With DFT (LDA), we obtain for In4Al3P2Sb5 (R3m) (remark: doubtful: it includes the strain energy of another functional's geometry) a ΔE_f of -0.11 eV atom⁻¹.
With DFT-r2SCAN, we obtain for scandium digermanide (Cmcm) (uniaxial [001] strain of +2.4%) a lowest zone-centre optic mode frequency (negative when imaginary) of 83.04 cm-1.